Simulation summary

Task: estimate the r2SCAN on HSE06 geometries result for the complex formed by the F interstitial and a Nb substitutional on Zr (F_{i}–Nb_{Zr}) in baddeleyite (ZrO2) (charge -1, spin 1/2, about C1 symmetry, nucleus: Zr with 7 O at 2.04 to 2.30 Å, 3.8 Å from the atom with the most spin) (remark: not checked against measurements).
Answer: e²qQ/h (⁹¹Zr) -28.3 MHz

Task: estimate the r2SCAN on HSE06 geometries result for the complex formed by a F substitutional on O and a F substitutional on O (FO–FO) in ordered Hf0.5Zr0.5O2 (#7) (polar orthorhombic phase, Hf and Zr in alternate (001) planes, charge +1, spin 1/2, on the O site with 1 Hf and 2 Zr at a mean 2.11 Å and the O site with 2 Hf and 1 Zr at a mean 2.11 Å, about C1 symmetry, nucleus: Zr with 5 O at 2.13 to 2.22 Å and 2 F at 2.18 to 2.33 Å, with the most spin) (remark: not checked against measurements; this charge is never the stable one; the sign means little, as η is near 1).
Answer: e²qQ/h (⁹¹Zr) 45.1 MHz